Simulation summary

Hf4MnCu (P4/mmm) | DFT-r2SCAN (remark: doubtful: the run may have ended in a false, metastable or unconverged electronic or spin state) | magnetic moment per atom 0.00 μB per atom